Simulation summary

According to r²SCAN, Zr₂V₂FeCo intermetallic in C2/m has a shear modulus of 58 GPa and a Young's modulus of 154 GPa.